| crystal | symmetry | method | formation energy [eV/atom] |
|---|---|---|---|
| Bi5MnK4Rb2 | Pmmn | DFT-PBE | -0.3 |